DFT results

crystal; space group; functional; cell volume per atom [Å3/atom]
Ca₂Pt₂In; C2/c, monoclinic; r2SCAN; 22.6